{"formula": "aqueous cleavage of the Si-O bond of Si(CH3)(OH)2-OH (a cluster model of a low-k organosilicate) by OH⁻", "case": "1 M etchant, 3 more waters treated explicitly, associative channel", "xc": "ωB97M-V/C-PCM//B3LYP-D4", "remark": "this method missed its lab check", "Gibbs energy change ΔG for forming the prereaction complex from the separated reactants at 25 °C [kJ/mol]": -2.6, "Gibbs free energy of the first transition state (Si-O bond formation) relative to the separated reactants at 25 °C [kJ/mol]": 47.5, "G(adduct intermediate) − G(separated reactants) at 25 °C [kJ/mol]": 34.5, "Gibbs energy at 25 °C of the second transition state, where the silicon–oxygen bond breaks, referenced to infinitely separated reactants [kJ/mol]": 46.4, "ΔG of the product complex vs. separated reactants (25 °C) [kJ/mol]": -3.1}